First-principles data

According to r²SCAN with spin-orbit coupling, Cd4Te3Se in Pmm2 has a spin splitting at the bottom of the conduction band with the r2SCAN meta-GGA of 0.000 meV, a r2SCAN k-linear spin-splitting coefficient at the CBM of 0.04 eV Å, a Rashba contribution to the spin texture at the conduction band edge (r2SCAN) of 0.00 % and a valley splitting energy at the top of the valence band with the r2SCAN meta-GGA of 0.000 meV.